{"compound": "Ba6MgPbO2", "space_group": "Fm-3m", "method": "mBEEF", "remark": "doubtful", "energy of mixing from Ba3MgO and Ba3PbO in the Pm-3m structure [meV/atom]": 26.06}